Simulation summary

1. barium monoferrite (Cmc21): HSE06 formation energy from the elements -2.17 eV atom⁻¹
2. delta-dinickel silicide: r2SCAN formation energy from the elements -0.53 eV atom⁻¹ [expt.: formation enthalpy -132 kJ/mol, or -0.456 eV/atom]
3. Ba5Ga6O14 (Cmc21): r2SCAN+rVV10 formation energy from the elements -2.55 eV atom⁻¹
4. sodium cerate (C2/c): r2SCAN formation energy from the elements -2.67 eV atom⁻¹
5. ZrFe3Co3Ga6 (P-1): r2SCAN formation energy from the elements -0.28 eV atom⁻¹
6. Cu2BeSnTe4 (I-4): r2SCAN formation energy from the elements -0.24 eV atom⁻¹
7. Sr2Si5N8 (Pmn21): r2SCAN formation energy from the elements -1.39 eV atom⁻¹
8. chalcopyrite-type CuPN2: r2SCAN+rVV10 formation energy from the elements -0.33 eV atom⁻¹